First-principles data

NiPtS2 (Pmna) by r2SCAN+rVV10 -> formation energy -0.5 eV per atom
CoSbO3 (#129) by r2SCAN+U+rVV10 -> volume 13 Å³ per atom